Simulation summary

r2SCAN meta-GGA run on LiBe15C8 (F-43m, cubic) finished: volume per atom = 6.8 Å³/atom